1. Au1 Cl4 Li3 (space group R3m): r2SCAN mean electron effective mass 0.75 electron masses
2. N1 O1 Sb1 (space group Cc): WC mean electron effective mass 0.52 electron masses
3. Be1 Cd3 Se1 Te3 (space group Amm2): r2SCAN mean electron effective mass 0.12 electron masses
4. In3AlP3Sb (space group Pm): EV93 mean electron effective mass 0.11 electron masses